Relaxed structures from a DFT study of interstitial H near the interface of Si3N4 on GaN(1-100)

They can include metastable forms and reference structures, such as a clean host or a free molecule. Learned potentials proposed many of the starting structures, and made any amorphous part.

A periodic cell (Ga80H19N150Si50, charge -1), relaxed in HSE06:
299
Lattice="12.7344 0 0 0 10.3688 0 -0.7444 -0.0573 24.4299" pbc="T T T"
Ga 4.679 2.423 0.433
Ga 7.774 2.598 0.434
Ga 10.926 2.436 0.512
N 4.554 4.472 0.531
Ga 1.457 2.519 0.642
N 1.416 9.606 0.628
N 1.285 4.573 0.702
N 7.686 4.615 0.698
N 10.827 9.69 0.686
N 10.818 4.456 0.755
N 4.722 9.695 0.842
Ga 1.266 7.681 0.899
Ga 7.703 7.715 0.941
Ga 10.826 7.726 0.92
Ga 4.543 7.754 0.91
N 7.756 9.654 0.97
N 12.531 1.921 1.548
N 9.327 1.952 1.538
Ga 12.528 10.335 1.509
N 3.086 1.934 1.588
N 6.245 1.996 1.574
Ga 2.949 5.138 1.569
Ga 3.021 10.341 1.625
Ga 9.341 0.014 1.726
Ga 6.097 5.133 1.676
Ga 9.268 5.142 1.733
Ga 12.431 5.146 1.688
N 2.906 7.088 1.747
Ga 6.208 0.058 1.778
N 6.093 7.07 1.828
N 12.401 7.102 1.848
N 9.269 7.082 1.871
Ga 12.514 2.545 3.424
Ga 3.016 2.565 3.432
Ga 6.175 2.578 3.444
Ga 9.332 2.562 3.434
N 2.965 4.52 3.438
N 12.517 9.725 3.419
N 6.123 4.518 3.506
N 9.299 4.503 3.545
N 12.485 4.497 3.511
N 2.971 9.707 3.468
N 9.347 9.722 3.548
Ga 2.932 7.741 3.558
Ga 6.122 7.758 3.607
Ga 9.302 7.758 3.638
Ga 12.47 7.765 3.614
N 6.159 9.722 3.578
N 1.393 1.94 4.362
N 4.585 1.94 4.404
N 7.754 1.942 4.407
N 10.929 1.935 4.387
Ga 1.366 5.147 4.397
Ga 4.53 5.163 4.424
Ga 1.37 10.354 4.372
Ga 4.546 10.357 4.433
Ga 10.955 10.354 4.416
Ga 7.754 -0.007 4.463
Ga 10.904 5.149 4.456
Ga 7.71 5.162 4.457
N 1.347 7.107 4.477
N 4.518 7.117 4.489
N 7.704 7.114 4.524
N 10.893 7.106 4.53
Ga 1.384 2.568 6.227
N 1.379 4.522 6.25
N 1.372 9.712 6.222
Ga 4.569 2.581 6.254
Ga 7.746 2.576 6.263
Ga 10.932 2.563 6.251
N 4.55 4.533 6.267
N 7.72 4.525 6.289
N 10.909 4.513 6.292
Ga 10.902 7.748 6.34
Ga 1.361 7.751 6.298
Ga 4.537 7.763 6.313
Ga 7.716 7.758 6.337
N 4.542 9.72 6.264
N 7.748 9.714 6.279
N 10.948 9.708 6.258
Ga 2.948 -0.011 7.172
Ga 6.145 -0.003 7.161
N -0.2 1.929 7.18
N 2.971 1.946 7.179
N 9.343 1.934 7.189
N 6.153 1.953 7.204
Ga -0.217 5.144 7.191
Ga 2.963 5.165 7.201
Ga 6.134 5.17 7.22
Ga 9.31 5.151 7.223
N 2.947 7.12 7.219
N 6.122 7.126 7.242
N 9.303 7.105 7.243
N 12.507 7.102 7.215
Ga -0.197 10.342 7.183
Ga 9.35 10.347 7.168
Ga -0.19 2.545 9.045
Ga 2.982 2.595 9.03
Ga 9.347 2.562 9.047
N -0.208 4.497 9.026
N 2.985 4.545 9.047
Ga -0.241 7.735 9.042
Ga 2.953 7.767 9.046
N -0.181 9.692 9.018
N 2.96 9.724 9.004
N 6.152 9.737 8.971
N 9.344 9.691 8.978
Ga 6.162 2.604 9.063
N 6.144 4.548 9.058
N 9.294 4.511 9.061
Ga 9.284 7.735 9.076
Ga 6.13 7.78 9.077
Ga 4.567 0.046 9.868
Ga 7.756 -0.007 9.871
Ga 10.913 5.104 9.948
N 1.353 7.106 9.945
N 10.891 7.058 9.934
Ga 10.936 10.299 9.906
N 1.42 1.921 9.987
N 10.951 1.887 9.963
N 4.554 2.006 10.003
N 7.761 1.957 9.991
Ga 1.379 5.144 9.96
Ga 4.576 5.189 10.017
Ga 7.709 5.166 10.044
N 4.533 7.143 9.986
N 7.694 7.119 10.036
Ga 1.398 10.334 9.99
N 7.763 9.696 11.635
N 4.618 9.796 11.637
N 10.907 4.409 11.748
N 10.95 9.595 11.682
Ga 1.467 2.535 11.838
Ga 10.984 2.466 11.827
N 1.41 4.48 11.778
Ga 1.303 7.747 11.757
Ga 10.835 7.652 11.762
Ga 4.489 7.841 11.796
N 1.438 9.705 11.848
Ga 7.803 2.607 11.859
Ga 4.568 2.686 11.877
N 4.612 4.633 11.88
N 7.661 4.559 11.902
Ga 7.654 7.774 11.902
Ga 6.229 0.056 12.545
N 6.178 1.979 12.642
N -0.298 6.969 12.624
Ga 9.365 10.154 12.621
N -0.087 1.857 12.747
Ga -0.229 4.968 12.711
N 2.859 7.117 12.706
Ga -0.224 10.254 12.746
Ga 3.143 -0.015 12.768
N 9.39 1.747 12.777
Ga 9.336 4.968 12.785
Ga 2.944 5.183 12.765
N 9.274 6.95 12.761
N 6.007 7.387 12.937
N 3.039 1.95 12.978
Ga 6.12 5.321 13.053
H 6.169 2.154 13.647
N 3.851 9.181 14.123
H 11.964 9.876 14.13
Si 2.681 7.999 14.239
N 8.97 9.2 14.199
N -0.299 4.043 14.345
Si -0.288 7.423 14.294
N 9.307 3.892 14.361
N 3.16 4.378 14.416
Si 9.281 7.544 14.446
Si 5.457 8.577 14.377
N 6.385 9.985 14.367
Si 9.595 2.202 14.5
Si -0.085 2.385 14.465
N 1.062 8.456 14.607
Si 2.913 2.692 14.664
N 6.012 5.034 14.99
N 10.889 7.502 14.955
N 11.179 1.78 15.106
Si 7.892 10.051 15.184
N 1.412 2.149 15.402
N 0.311 6.282 15.396
Si 4.467 4.467 15.535
N 8.42 6.329 15.487
H 11.178 0.874 15.557
N 8.605 1.238 15.607
N 2.889 7.185 15.705
N 4.272 2.705 15.802
Si -0.351 4.828 15.846
N 5.569 7.609 15.775
Si 9.182 4.69 15.85
H 10.948 7.274 15.941
Si 6.751 6.336 16.046
Si 1.28 7.448 16.092
H 7.326 3.537 16.505
N 10.785 4.85 16.499
N 7.703 9.051 16.54
Si 4.188 7.174 16.743
H 6.72 8.869 16.711
N 8.274 3.562 16.874
N 2.277 0.133 16.983
N 4.274 5.416 16.992
H 1.569 4.899 17.142
Si 1.645 1.729 17.166
N 0.632 4.527 17.247
Si 8.684 1.888 17.281
Si 4.444 2.255 17.459
H 9.925 9.77 17.543
N 0.77 8.008 17.554
Si 1.052 9.708 17.82
N 6.625 6.269 17.901
Si 8.555 9.477 17.94
N 12.033 9.944 17.914
N 4.856 0.667 17.971
N 2.863 2.542 18.144
Si 10.883 5.328 18.114
N 5.633 3.332 18.228
N 3.835 8.09 18.158
N 7.795 0.694 18.276
N 0.241 2.01 18.267
N 10.129 2.123 18.262
Si 5.373 5.113 18.26
N 10.915 7.016 18.284
Si 12.06 8.226 18.451
Si 3.493 9.891 18.495
Si 11.52 1.045 18.693
Si 0.374 3.695 18.727
H 2.332 6.144 18.842
Si 6.251 0.318 18.969
N 9.347 5.122 18.959
N 8.52 8.078 18.953
N 11.581 4.216 19.248
Si 6.912 7.533 19.237
N 6.156 9.032 19.263
N 1.897 9.827 19.276
Si 9.966 3.514 19.398
Si 9.564 6.824 19.38
Si 3.396 6.961 19.422
N 4.744 5.819 19.727
H 5.276 8.969 19.773
Si 5.805 2.768 19.879
Si 2.76 2.872 19.86
N 1.567 4.16 19.931
H 7.487 4.39 19.911
H 4.063 9.93 19.907
N -0.25 8.324 20.089
N 11.036 0.46 20.354
N 6.102 1.19 20.492
N 4.319 3.22 20.508
Si 1.38 8.852 20.52
N 6.934 3.867 20.592
N 2.719 7.76 20.811
N 9.429 2.826 20.916
H 12.053 3.326 20.935
N 2.065 1.796 20.972
N 9.947 6.856 21.016
N 6.86 7.251 20.967
Si 4.777 4.756 21.112
H 2.586 0.963 21.188
H 10.659 6.158 21.239
Si 11.819 9.491 21.163
H 6.851 6.287 21.259
Si 10.593 1.702 21.544
Si 1.746 4.954 21.478
N 12.062 2.537 21.573
N 0.636 9.709 21.836
Si 8.005 3.234 21.864
N 3.346 5.16 21.89
Si 0.93 2.294 22.137
Si 5.881 1.015 22.267
N 1.153 6.347 22.398
Si 9.736 7.814 22.379
Si 6.9 8.273 22.413
H 11.547 3.895 22.462
Si 2.587 7.444 22.506
N 10.922 9.049 22.524
N 8.476 9.026 22.642
N 1.201 3.882 22.668
N 5.574 4.841 22.69
N 5.726 9.599 22.667
N 7.105 2.108 22.905
N 8.439 4.592 22.86
N 11.44 4.832 22.878
N 2.669 9.175 23.105
N 10.106 1.314 23.188
N 4.426 1.262 23.296
Si 0.32 5.155 23.43
Si 4.068 5.288 23.426
Si 9.794 10.014 23.375
Si 1.188 10.055 23.382
Si 6.987 5.334 23.512
Si 4.169 9.931 23.509
N 0.99 1.363 23.552
Si 9.937 5.151 23.579
N 6.869 7.032 23.625
N 9.859 6.812 23.733
N 3.731 6.92 23.666
H -0.011 6.845 24.068
H 6.948 9.85 24.414

A periodic cell (Ga80H19N150Si50, net moment 1 μB), relaxed in HSE06:
299
Lattice="12.7344 0 0 0 10.3688 0 -0.7444 -0.0573 24.4299" pbc="T T T"
Ga 4.68 2.428 0.435
Ga 7.779 2.603 0.45
Ga 10.929 2.443 0.521
N 4.549 4.482 0.525
Ga 1.454 2.527 0.645
N 1.419 9.603 0.593
N 1.281 4.575 0.704
N 7.687 4.619 0.7
N 10.836 9.696 0.681
N 10.817 4.462 0.752
N 4.726 9.693 0.83
Ga 1.265 7.685 0.901
Ga 10.826 7.731 0.926
Ga 4.542 7.752 0.901
Ga 7.703 7.718 0.95
N 7.761 9.657 0.968
N 12.533 1.921 1.547
N 9.329 1.955 1.539
Ga 12.536 10.336 1.504
N 3.086 1.933 1.578
N 6.244 1.996 1.569
Ga 2.944 5.138 1.571
Ga 3.021 10.339 1.613
Ga 9.346 0.017 1.726
Ga 6.095 5.134 1.677
Ga 9.27 5.145 1.739
Ga 12.43 5.148 1.693
N 2.906 7.089 1.737
Ga 6.21 0.057 1.777
N 6.089 7.071 1.82
N 12.404 7.107 1.846
N 9.271 7.084 1.87
Ga 12.514 2.544 3.426
Ga 3.015 2.562 3.429
Ga 6.173 2.576 3.444
Ga 9.332 2.561 3.438
N 2.963 4.517 3.434
N 12.521 9.724 3.411
N 6.121 4.516 3.502
N 9.299 4.502 3.546
N 12.483 4.496 3.511
N 2.97 9.705 3.454
N 9.349 9.721 3.544
Ga 2.932 7.74 3.554
Ga 6.119 7.756 3.605
Ga 9.303 7.757 3.64
Ga 12.471 7.765 3.615
N 6.159 9.72 3.572
N 1.394 1.937 4.357
N 4.583 1.936 4.398
N 7.752 1.939 4.402
N 10.93 1.931 4.385
Ga 1.365 5.144 4.397
Ga 4.528 5.159 4.422
Ga 1.372 10.351 4.368
Ga 4.544 10.353 4.428
Ga 10.957 10.352 4.414
Ga 7.754 -0.01 4.46
Ga 10.903 5.147 4.458
Ga 7.708 5.159 4.455
N 1.349 7.104 4.473
N 4.516 7.113 4.484
N 7.702 7.111 4.518
N 10.894 7.104 4.528
Ga 1.383 2.563 6.224
Ga 4.567 2.575 6.25
Ga 10.93 2.558 6.25
N 1.377 4.517 6.247
N 1.372 9.707 6.217
Ga 7.743 2.571 6.259
N 4.547 4.527 6.263
N 7.717 4.519 6.285
N 10.908 4.509 6.292
Ga 1.361 7.746 6.295
Ga 10.902 7.744 6.339
Ga 4.536 7.757 6.309
Ga 7.715 7.754 6.334
N 4.54 9.714 6.257
N 7.747 9.709 6.275
N 10.948 9.703 6.255
Ga 2.947 -0.017 7.167
Ga 6.144 -0.01 7.157
N -0.2 1.923 7.176
N 2.97 1.939 7.175
N 6.15 1.946 7.199
N 9.339 1.928 7.183
Ga -0.217 5.14 7.188
Ga 9.307 5.146 7.217
Ga 2.961 5.159 7.197
Ga 6.131 5.164 7.215
N 2.947 7.114 7.217
N 6.12 7.119 7.238
N 9.301 7.1 7.24
N 12.508 7.097 7.214
Ga -0.197 10.337 7.179
Ga 9.349 10.342 7.165
Ga -0.193 2.539 9.037
Ga 2.98 2.587 9.024
Ga 9.34 2.556 9.037
N -0.21 4.492 9.025
N 2.982 4.537 9.045
Ga -0.24 7.729 9.039
Ga 2.953 7.759 9.042
N -0.182 9.686 9.017
N 2.96 9.716 9.001
N 6.149 9.729 8.968
N 9.342 9.685 8.976
Ga 6.158 2.596 9.056
N 6.14 4.54 9.054
N 9.289 4.505 9.056
Ga 9.282 7.73 9.072
Ga 6.128 7.772 9.071
Ga 4.565 0.035 9.865
Ga 7.754 -0.015 9.867
Ga 10.908 5.101 9.935
N 1.353 7.098 9.947
N 10.89 7.055 9.934
Ga 10.934 10.292 9.9
N 1.417 1.913 9.982
N 7.757 1.949 9.986
N 10.944 1.88 9.952
N 4.55 1.995 10.002
Ga 1.378 5.137 9.956
Ga 4.574 5.179 10.011
Ga 7.704 5.159 10.036
N 4.532 7.132 9.984
N 7.691 7.111 10.034
Ga 1.398 10.325 9.983
N 7.76 9.687 11.635
N 4.617 9.782 11.637
N 10.898 4.407 11.737
N 10.949 9.592 11.684
Ga 1.46 2.529 11.825
Ga 10.965 2.465 11.804
Ga 7.792 2.601 11.847
N 1.408 4.473 11.78
Ga 10.836 7.649 11.758
Ga 1.307 7.738 11.757
Ga 4.492 7.826 11.79
N 1.438 9.697 11.847
Ga 4.565 2.673 11.867
N 4.609 4.62 11.879
N 7.654 4.554 11.899
Ga 7.651 7.765 11.895
Ga 6.227 0.046 12.543
N 6.172 1.968 12.641
N -0.296 6.964 12.628
Ga 9.359 10.151 12.616
N -0.106 1.86 12.724
Ga -0.239 4.968 12.689
N 2.863 7.103 12.715
Ga -0.226 10.252 12.733
N 9.377 1.745 12.77
Ga 9.33 4.968 12.774
Ga 2.947 5.168 12.763
N 9.273 6.95 12.761
Ga 3.141 10.336 12.76
N 6.005 7.373 12.943
N 3.029 1.932 12.977
Ga 6.118 5.304 13.046
H 6.167 2.147 13.645
N 3.853 9.174 14.134
H 12.009 9.889 14.14
Si 2.693 7.982 14.243
N 8.981 9.207 14.208
N -0.341 4.057 14.331
Si -0.285 7.405 14.297
Si -0.132 2.398 14.418
N 9.297 3.894 14.354
N 3.175 4.357 14.417
Si 9.285 7.547 14.44
Si 5.46 8.561 14.371
N 6.385 9.97 14.368
Si 9.574 2.205 14.487
Si 2.91 2.675 14.645
N 1.072 8.432 14.611
N 6.014 5.005 14.996
N 10.893 7.495 14.955
N 11.158 1.784 15.096
Si 7.889 10.05 15.183
N 1.366 2.203 15.364
N 0.312 6.267 15.417
H 11.165 0.863 15.516
Si 4.474 4.426 15.542
N 8.419 6.331 15.485
N 8.588 1.247 15.607
N 2.903 7.192 15.734
N 4.244 2.657 15.82
Si 9.176 4.695 15.838
Si -0.364 4.815 15.844
N 5.578 7.592 15.78
H 10.945 7.284 15.945
Si 6.754 6.31 16.036
Si 1.287 7.434 16.088
H 7.326 3.531 16.438
N 10.775 4.854 16.503
N 7.702 9.057 16.545
N 1.988 0.318 16.737
H 6.727 8.812 16.678
Si 4.214 7.136 16.755
N 8.252 3.578 16.86
N 4.275 5.379 16.998
H 1.569 4.874 17.132
Si 1.5 1.919 17.161
N 0.652 4.448 17.224
Si 8.67 1.911 17.271
Si 4.381 2.197 17.482
N 0.764 8.052 17.522
H 9.922 9.785 17.552
Si 1.016 9.749 17.737
N 6.611 6.253 17.903
Si 8.553 9.481 17.939
N 12.019 9.978 17.929
N 4.798 0.604 18.07
Si 10.84 5.36 18.106
N 2.813 2.524 18.152
N 5.605 3.272 18.228
N 3.904 8.01 18.212
N 7.787 0.704 18.265
N 0.174 2.063 18.321
N 10.099 2.154 18.273
Si 5.376 5.069 18.261
N 10.91 7.045 18.281
Si 12.057 8.254 18.432
Si 11.477 1.069 18.714
Si 0.332 3.743 18.769
H 2.335 6.104 18.837
Si 3.762 9.691 18.797
N 8.508 8.082 18.95
Si 6.284 0.328 18.996
N 9.311 5.155 18.956
N 2.044 9.865 19.101
Si 6.907 7.512 19.23
N 11.55 4.285 19.263
N 6.145 9.041 19.317
Si 9.943 3.549 19.408
Si 9.563 6.849 19.393
Si 3.407 6.881 19.451
N 4.76 5.766 19.741
Si 5.795 2.75 19.887
Si 2.735 2.872 19.87
N 1.552 4.172 19.939
H 7.447 4.416 19.935
N -0.188 8.385 20.044
H 5.64 8.996 20.196
H 4.113 9.824 20.222
N 11.013 0.465 20.358
Si 1.438 8.938 20.43
N 6.124 1.183 20.509
N 4.305 3.183 20.515
N 6.907 3.862 20.602
N 2.716 7.78 20.774
N 9.42 2.847 20.92
N 2.074 1.802 21.002
H 12.029 3.389 20.971
N 10.005 6.888 21.008
N 6.874 7.255 20.968
Si 4.782 4.71 21.131
Si 11.853 9.517 21.149
H 10.711 6.18 21.222
H 6.702 6.312 21.273
H 2.74 1.149 21.389
Si 10.585 1.719 21.543
N 12.061 2.546 21.529
Si 1.739 4.963 21.492
N 0.69 9.778 21.762
Si 7.999 3.245 21.875
N 3.345 5.146 21.882
Si 0.913 2.316 22.139
Si 5.901 1.018 22.288
N 1.155 6.367 22.387
Si 9.788 7.826 22.382
Si 6.944 8.274 22.429
H 11.543 3.905 22.482
Si 2.573 7.475 22.486
N 10.98 9.065 22.529
N 8.518 9.03 22.626
N 1.178 3.901 22.674
N 5.571 4.849 22.699
N 5.75 9.598 22.661
N 7.112 2.117 22.916
N 8.437 4.607 22.856
N 11.435 4.847 22.87
N 2.677 9.196 23.075
N 10.114 1.327 23.184
N 4.431 1.26 23.285
Si 1.195 10.076 23.349
Si 0.311 5.187 23.442
Si 4.059 5.303 23.424
Si 9.828 10.024 23.374
N 0.973 1.377 23.545
Si 6.989 5.339 23.521
Si 4.18 9.929 23.507
Si 9.936 5.161 23.581
N 3.722 6.938 23.64
N 6.882 7.037 23.63
N 9.879 6.824 23.731
H -0.03 6.807 24.086
H 6.957 9.856 24.414

A periodic cell (Ga80H18N150Si50), relaxed in r2SCAN:
298
Lattice="12.7344 0 0 0 10.3688 0 -0.7444 -0.0573 24.4299" pbc="T T T"
H 7.725 9.92 -0.002
Ga 7.787 2.6 0.442
Ga 10.939 2.441 0.525
Ga 4.641 2.461 0.502
N 4.549 4.479 0.531
N 1.413 9.603 0.63
Ga 1.443 2.534 0.66
N 1.281 4.578 0.711
N 7.683 4.61 0.7
N 10.838 9.687 0.694
N 10.822 4.457 0.76
N 4.733 9.727 0.819
Ga 1.265 7.685 0.905
Ga 10.832 7.722 0.93
Ga 4.541 7.764 0.919
Ga 7.711 7.716 0.965
N 7.769 9.655 0.981
N 6.235 1.985 1.537
N 9.328 1.952 1.537
Ga 12.534 10.335 1.524
N 3.078 1.94 1.616
N 12.529 1.921 1.567
Ga 2.937 5.147 1.583
Ga 3.012 10.347 1.631
Ga 9.356 0.013 1.739
Ga 6.098 5.143 1.686
Ga 9.273 5.138 1.743
Ga 12.433 5.145 1.704
Ga 6.217 0.049 1.788
N 2.91 7.096 1.752
N 6.091 7.079 1.833
N 9.275 7.076 1.878
N 12.406 7.1 1.854
Ga 12.511 2.544 3.441
Ga 6.17 2.574 3.443
Ga 9.333 2.56 3.441
N 2.962 4.521 3.445
N 12.518 9.721 3.426
Ga 3.009 2.569 3.46
N 6.12 4.511 3.503
N 12.483 4.494 3.522
N 2.973 9.705 3.467
N 9.298 4.498 3.55
Ga 2.931 7.741 3.568
Ga 6.12 7.756 3.62
Ga 9.306 7.754 3.648
Ga 12.471 7.764 3.622
N 6.157 9.719 3.578
N 9.35 9.716 3.554
N 1.39 1.935 4.373
N 4.587 1.936 4.406
N 7.748 1.936 4.397
N 10.925 1.928 4.394
Ga 1.362 5.146 4.41
Ga 4.528 5.16 4.432
Ga 10.956 10.349 4.427
Ga 1.37 10.35 4.381
Ga 4.544 10.355 4.439
Ga 10.902 5.145 4.466
Ga 7.709 5.156 4.462
N 1.347 7.103 4.482
N 4.517 7.112 4.493
N 7.703 7.107 4.525
N 10.894 7.1 4.535
Ga 7.756 10.356 4.467
Ga 1.38 2.563 6.239
N 1.371 9.704 6.226
Ga 4.569 2.575 6.261
Ga 7.742 2.569 6.264
Ga 10.928 2.556 6.26
N 1.376 4.514 6.256
N 4.547 4.525 6.27
N 7.716 4.516 6.289
N 10.905 4.505 6.298
Ga 1.358 7.745 6.304
Ga 10.901 7.741 6.346
Ga 4.535 7.756 6.319
Ga 7.715 7.751 6.341
N 4.539 9.712 6.265
N 7.746 9.706 6.28
N 10.946 9.699 6.264
Ga 6.143 -0.011 7.164
N -0.204 1.919 7.186
N 2.97 1.937 7.182
N 6.152 1.943 7.206
N 9.336 1.924 7.19
Ga -0.22 5.137 7.197
Ga 9.306 5.143 7.226
Ga 2.96 5.157 7.206
Ga 6.132 5.163 7.223
N 2.945 7.111 7.221
N 6.12 7.116 7.243
N 9.299 7.096 7.244
N 12.505 7.092 7.218
Ga -0.198 10.334 7.188
Ga 9.348 10.339 7.172
Ga 2.945 10.35 7.176
Ga -0.195 2.535 9.049
Ga 2.979 2.585 9.033
Ga 9.341 2.552 9.049
N -0.213 4.486 9.031
N 2.981 4.533 9.05
Ga -0.246 7.725 9.043
Ga 2.948 7.757 9.045
N -0.185 9.681 9.022
N 2.956 9.713 9.007
N 6.148 9.726 8.973
N 9.34 9.68 8.981
Ga 6.16 2.594 9.066
N 6.141 4.537 9.059
N 9.289 4.5 9.063
Ga 9.28 7.726 9.077
Ga 6.128 7.771 9.075
Ga 4.563 0.035 9.869
Ga 7.752 -0.017 9.873
Ga 10.908 5.093 9.949
N 10.887 7.046 9.935
N 1.348 7.092 9.942
Ga 10.932 10.289 9.908
N 1.415 1.909 9.989
N 7.757 1.945 9.995
N 10.944 1.874 9.965
N 4.551 1.993 10.006
Ga 1.375 5.133 9.962
Ga 4.573 5.177 10.015
Ga 7.706 5.156 10.044
N 4.53 7.128 9.979
N 7.69 7.106 10.036
Ga 1.393 10.323 9.993
N 7.756 9.684 11.638
N 4.613 9.781 11.639
Ga 1.293 7.734 11.748
N 10.946 9.584 11.686
Ga 1.457 2.523 11.836
Ga 10.975 2.455 11.825
N 10.9 4.397 11.75
N 1.405 4.468 11.783
Ga 10.83 7.642 11.759
Ga 4.486 7.823 11.781
Ga 7.798 2.598 11.86
Ga 4.562 2.674 11.874
N 7.658 4.549 11.904
N 4.607 4.621 11.881
Ga 7.649 7.761 11.896
N 1.43 9.692 11.852
Ga 6.224 0.051 12.544
N 6.172 1.972 12.648
N -0.305 6.958 12.627
Ga 9.359 10.145 12.62
N -0.097 1.848 12.75
Ga -0.237 4.958 12.71
N 2.853 7.104 12.7
Ga 3.137 -0.031 12.766
N 9.382 1.735 12.787
Ga 9.332 4.96 12.788
Ga 2.94 5.17 12.764
N 9.269 6.943 12.765
Ga -0.231 10.244 12.752
N 6 7.371 12.934
N 3.032 1.93 12.979
Ga 6.119 5.302 13.045
H 6.164 2.149 13.655
N 3.842 9.172 14.141
H 11.959 9.89 14.137
Si 2.67 7.988 14.225
N 8.967 9.203 14.208
N -0.31 4.038 14.348
Si -0.296 7.414 14.295
N 9.303 3.886 14.37
N 3.164 4.351 14.414
Si 9.28 7.545 14.444
Si 5.454 8.561 14.36
N 6.371 9.977 14.371
Si 9.583 2.194 14.508
Si -0.103 2.378 14.462
N 1.055 8.45 14.606
Si 2.906 2.665 14.655
N 6.018 5 14.992
N 10.885 7.51 14.962
N 11.167 1.776 15.126
Si 7.878 10.047 15.185
N 1.4 2.146 15.402
N 0.297 6.278 15.408
Si 4.471 4.427 15.527
N 8.428 6.326 15.494
H 11.169 0.86 15.56
N 8.582 1.236 15.625
N 2.879 7.152 15.684
N 4.259 2.661 15.818
N 5.575 7.579 15.754
Si 9.188 4.687 15.857
Si -0.349 4.817 15.852
H 10.942 7.287 15.95
Si 6.765 6.311 16.035
Si 1.275 7.439 16.087
H 7.334 3.518 16.442
N 10.787 4.851 16.515
N 7.692 9.045 16.544
Si 4.192 7.122 16.691
H 6.715 8.808 16.689
N 2.226 0.102 16.877
N 8.255 3.567 16.879
N 4.258 5.379 16.986
H 1.599 4.864 17.113
Si 1.625 1.75 17.156
N 0.657 4.502 17.237
Si 8.657 1.891 17.296
Si 4.41 2.245 17.484
N 0.789 8.014 17.559
H 9.913 9.758 17.569
Si 1.034 9.715 17.834
N 6.612 6.256 17.898
Si 8.54 9.461 17.944
N 12.04 9.945 17.931
N 4.787 0.595 18.01
Si 10.88 5.337 18.127
N 3.838 8.104 18.078
Si 3.421 9.851 18.093
N 2.847 2.49 18.181
N 5.624 3.297 18.228
Si 5.365 5.095 18.249
N 7.75 0.666 18.295
N 0.237 1.997 18.274
N 10.105 2.119 18.278
N 10.906 7.034 18.303
Si 12.083 8.211 18.468
Si 11.505 1.045 18.705
Si 0.401 3.698 18.736
H 2.314 6.199 18.86
Si 6.213 0.273 18.991
N 9.346 5.125 18.977
N 8.461 8.074 18.965
N 11.598 4.221 19.244
N 2.076 9.855 19.22
Si 6.857 7.509 19.271
Si 9.987 3.519 19.418
Si 9.54 6.834 19.386
Si 3.4 7.007 19.407
N 6.047 9.008 19.391
N 4.752 5.865 19.703
Si 5.822 2.794 19.894
N 1.595 4.148 19.923
H 7.562 4.35 19.876
Si 2.764 2.788 19.959
N -0.143 8.366 20.075
H 5.284 8.929 20.057
N 11.036 0.446 20.357
N 6.04 1.179 20.474
N 4.352 3.276 20.515
Si 1.486 8.965 20.524
N 7.008 3.836 20.566
N 2.815 7.847 20.811
N 9.487 2.835 20.948
H -0.598 3.31 20.961
N 9.967 6.881 21.01
N 6.865 7.233 21.005
Si 4.758 4.813 21.104
N 2.28 1.759 21.16
H 10.683 6.178 21.216
Si 11.861 9.493 21.162
H 6.948 6.27 21.295
Si 1.74 4.943 21.466
Si 10.655 1.704 21.561
N -0.585 2.494 21.562
N 0.668 9.778 21.816
Si 8.045 3.232 21.867
N 3.338 5.231 21.88
Si 1.041 2.269 22.141
Si 5.918 0.999 22.217
N 1.137 6.365 22.35
H 3.528 1.557 22.385
Si 9.772 7.821 22.388
Si 6.933 8.264 22.443
H 11.565 3.867 22.472
Si 2.598 7.414 22.486
N 10.964 9.052 22.532
N 8.499 9.035 22.647
N 1.228 3.893 22.689
N 5.577 4.851 22.677
N 5.724 9.621 22.682
N 7.097 2.096 22.892
N 8.443 4.593 22.867
N 11.445 4.812 22.867
N 4.285 1.289 23.136
N 2.649 9.145 23.116
N 10.14 1.32 23.199
Si 0.327 5.165 23.424
Si 4.072 5.296 23.428
Si 9.83 10.021 23.387
Si 1.19 10.076 23.386
Si 6.987 5.332 23.52
Si 4.136 9.886 23.486
N 1.018 1.376 23.599
Si 9.951 5.146 23.582
N 6.883 7.033 23.649
N 9.885 6.811 23.733
N 3.743 6.929 23.675
H 0.024 6.823 24.078
